Formula  Space group  Case  Theory  Remark  Result
AgMgP2O7  C2, no. 5  at 300 K  r2SCAN  -  lattice thermal conductivity within one 100 nm grain (a) 2.0 W/(m K); lattice thermal conductivity within one 100 nm grain (b) 2.4 W/(m K); lattice thermal conductivity within one 100 nm grain (c) 2.7 W/(m K)
Gd4Hf3O12  P-1, no. 2  -  r2SCAN and HSE06  -  electronic permittivity 4.00; ionic permittivity 14.9; refractive index 2.00; birefringence 0.030; reflectance below the gap 0.111; electronic polarisability 30.5 Å³ per formula unit
Al5P3S3  Pmm2  -  HSE06  -  electronic permittivity 5.65; refractive index 2.38; birefringence 0.050; reflectance below the gap 0.166; electronic polarisability 34.1 Å³ per formula unit
xenotime-type scandium orthoarsenate  -  at 600 K  r2SCAN  -  lattice thermal conductivity within one 100 nm grain (a) 4.0 W/(m K); lattice thermal conductivity within one 100 nm grain (b) 4.0 W/(m K); lattice thermal conductivity within one 100 nm grain (c) 4.9 W/(m K)
tetragonal moly disilicide  -  at 600 K  r2SCAN  -  frequency below which heat is carried (50%) 187 cm-1; frequency below which heat is carried (90%) 322 cm-1
Cu2BeSnSe4  I-4, no. 82  -  r2SCAN + SOC  The undoped crystal's own electrons and holes change the coefficient by 10 μV/K or more up to 10¹⁸ per cm³ at 600 K and up to 10¹⁹ at 900 K, and the second set's often at heavier doping and lower temperature too. Those values, of which some even have their sign reversed, hang on the gap, and on giving electrons and holes the same relaxation time. r2SCAN usually makes a gap too narrow. HSE06 gives these bands a gap of 1.12 eV  undoped conductivity over relaxation time (a, 300 K) 0.00028 ×10¹⁸ per Ω m s; undoped conductivity over relaxation time (a, 600 K) 0.067 ×10¹⁸ per Ω m s; undoped conductivity over relaxation time (a, 900 K) 0.59 ×10¹⁸ per Ω m s; undoped conductivity over relaxation time (c, 300 K) 0.00024 ×10¹⁸ per Ω m s; undoped conductivity over relaxation time (c, 600 K) 0.058 ×10¹⁸ per Ω m s; undoped conductivity over relaxation time (c, 900 K) 0.48 ×10¹⁸ per Ω m s
palladinite (palladium monoxide)  -  negative charge carriers (e⁻)  r2SCAN + SOC  The undoped crystal's own electrons and holes change the coefficient by 10 μV/K or more up to 10²¹ per cm³ at 300 K, up to 10²¹ at 600 K and up to 10²¹ at 900 K, and the second set's often at heavier doping and lower temperature too. Those values, of which some even have their sign reversed, hang on the overlap, and on giving electrons and holes the same relaxation time. r2SCAN can close a real gap  Seebeck coefficient at 300 K (doping 1e+18 per cm³) 17 μV/K; Seebeck coefficient at 300 K (doping 1e+19 per cm³) 17 μV/K; Seebeck coefficient at 300 K (doping 1e+20 per cm³) 11 μV/K; Seebeck coefficient at 300 K (doping 1e+21 per cm³) -29 μV/K
YAlTiO5  Pbam, no. 55  -  r2SCAN  -  static dielectric constant 15.0
Al(TeO3)F  P21/c  -  r2SCAN  -  highest phonon frequency 836 cm-1; highest longitudinal phonon frequency at gamma 836 cm-1; mean phonon frequency 395 cm-1; Debye temperature of the mean phonon frequency 757 K; widest phonon gap 0 cm-1; zero point energy 73.4 meV/atom
ScNiSi  Pnma, no. 62  -  r2SCAN  -  resistivity at 300 K (a) 54 μΩ cm; resistivity at 300 K (b) 20 μΩ cm; resistivity at 300 K (c) 70 μΩ cm
ScAlSe3  Ama2, no. 40  -  r2SCAN and r2SCAN+rVV10  signs depend on the cell's orientation  electrons' part of the Pockels coefficient (r33) 1.27 pm/V; electrons' part of the Pockels coefficient (r23) 0.06 pm/V; electrons' part of the Pockels coefficient (r51) -0.91 pm/V; electrons' part of the Pockels coefficient (r13) -0.91 pm/V; electrons' part of the Pockels coefficient (r42) 0.04 pm/V
C5H5Cs (CsCp)  Pnma, no. 62  negative charge carriers (e⁻)  HSE06 + SOC  -  Seebeck coefficient at 300 K (doping 1e+18 per cm³) -598 μV/K; Seebeck coefficient at 300 K (doping 1e+19 per cm³) -401 μV/K; Seebeck coefficient at 300 K (doping 1e+20 per cm³) -209 μV/K; Seebeck coefficient at 300 K (doping 1e+21 per cm³) -67 μV/K
alpha-NaFeO2-type SrHfN2  R-3m, no. 166  -  r2SCAN  -  rms displacement along one axis at 0 K (Sr) 0.037 Å; rms displacement along one axis at 0 K (Hf) 0.030 Å; rms displacement along one axis at 0 K (N) 0.055 Å
Cu2MgSiS4  I-42m, no. 121  -  r2SCAN  -  formation energy -0.85 eV per atom
CIPS (copper indium phosphorus sulfide)  -  holes  r2SCAN + SOC  -  Seebeck coefficient at 300 K (doping 1e+18 per cm³) 616 μV/K; Seebeck coefficient at 300 K (doping 1e+19 per cm³) 420 μV/K; Seebeck coefficient at 300 K (doping 1e+20 per cm³) 237 μV/K; Seebeck coefficient at 300 K (doping 1e+21 per cm³) 101 μV/K
Ca3IrN3  Cmcm, no. 63  -  r2SCAN  -  rms displacement along one axis at 0 K (Ca) 0.048 Å; rms displacement along one axis at 0 K (Ir) 0.029 Å; rms displacement along one axis at 0 K (N) 0.059 Å
BaTaS3  P63/mmc, no. 194  -  r2SCAN + SOC  The undoped crystal's own electrons and holes change the coefficient by 10 μV/K or more up to 10²¹ per cm³ at 300 K, up to 10²¹ at 600 K and up to 10²¹ at 900 K, and the second set's often at heavier doping and lower temperature too. Those values, of which some even have their sign reversed, hang on the overlap, and on giving electrons and holes the same relaxation time. r2SCAN can close a real gap  undoped Seebeck coefficient (a, 300 K) -36 μV/K; undoped Seebeck coefficient (a, 600 K) -65 μV/K; undoped Seebeck coefficient (a, 900 K) -85 μV/K; undoped Seebeck coefficient (c, 300 K) 8 μV/K; undoped Seebeck coefficient (c, 600 K) 20 μV/K; undoped Seebeck coefficient (c, 900 K) 26 μV/K
InV3O8  P1, no. 1  -  r2SCAN+U  without LO-TO splitting  highest zone-center phonon 952 cm⁻¹
ZnGa2S4 (zinc gallium sulfide)  P-42m, no. 111  at 300 K  r2SCAN  -  frequency below which heat is carried in 100 nm grains (50%) 73 cm-1; frequency below which heat is carried in 100 nm grains (90%) 126 cm-1
Cu2ZnSiS4  Pc  -  r2SCAN  signs depend on the cell's orientation  piezoelectric strain coefficient (d11) -1.7 pC/N; piezoelectric strain coefficient (d12) 1.0 pC/N; piezoelectric strain coefficient (d13) 1.2 pC/N; piezoelectric strain coefficient (d15) 0.1 pC/N; piezoelectric strain coefficient (d24) -0.4 pC/N; piezoelectric strain coefficient (d26) 2.4 pC/N
tetragonal perovskite strontium hafnium oxide  -  holes  r2SCAN + SOC  -  Seebeck coefficient at 300 K (doping 1e+18 per cm³) 723 μV/K; Seebeck coefficient at 300 K (doping 1e+19 per cm³) 525 μV/K; Seebeck coefficient at 300 K (doping 1e+20 per cm³) 333 μV/K; Seebeck coefficient at 300 K (doping 1e+21 per cm³) 163 μV/K
cubic strontium chromite  -  -  PBEsol  -  current weighted mean free path at 300 K 5.0 nm; size of the currents spin polarisation 0.0 %
TeO2 (tellurium(IV) oxide)  Fdd2, no. 43  negative charge carriers (e⁻)  HSE06 + SOC  -  highest power factor over relaxation time (300 K) 6.3 ×10¹⁰ W/(m K² s); highest power factor over relaxation time (600 K) 21 ×10¹⁰ W/(m K² s); highest power factor over relaxation time (900 K) 39 ×10¹⁰ W/(m K² s)
Ca5Ta4O15  P-3c1  -  r2SCAN  -  rms displacement along one axis at 298 K (Ca) 0.088 Å; rms displacement along one axis at 298 K (Ta) 0.054 Å; rms displacement along one axis at 298 K (O) 0.084 Å
Ba4OF6  P63mc  -  r2SCAN  -  mean phonon frequency (Ba) 101 cm-1; mean phonon frequency (O) 370 cm-1; mean phonon frequency (F) 187 cm-1
cavoite (CaV3O7)  -  -  HSE06  -  electronic permittivity 3.52; refractive index 1.88; birefringence 0.048; reflectance below the gap 0.093; electronic polarisability 15.6 Å³ per formula unit
Rb2LiVO4  Cmc21, no. 36  -  r2SCAN  -  highest polar longitudinal frequency 907 cm-1
Fe15Ni  Pm-3m, no. 221  -  r2SCAN  -  rms displacement along one axis at 298 K (Fe) 0.065 Å; rms displacement along one axis at 298 K (Ni) 0.066 Å
SiAsSe3  R-3, no. 148  -  HSE06 + SOC  -  undoped conductivity over relaxation time (a, 900 K) 0.00021 ×10¹⁸ per Ω m s; undoped conductivity over relaxation time (c, 900 K) 0.00035 ×10¹⁸ per Ω m s
ordered CdTe0.25Se0.75  P-43m, no. 215  -  r2SCAN+rVV10 and r2SCAN  -  mean longitudinal polar phonon 24 meV
LaIn3S6  P21/m  -  r2SCAN  -  electronic permittivity 7.57; ionic permittivity 13.3; refractive index 2.75; birefringence 0.112; reflectance below the gap 0.218; electronic polarisability 37.1 Å³ per formula unit
Tb2Ru2O7  Fd-3m  -  r2SCAN  -  rms displacement along one axis at 298 K (Tb) 0.074 Å; rms displacement along one axis at 298 K (Ru) 0.052 Å; rms displacement along one axis at 298 K (O) 0.071 Å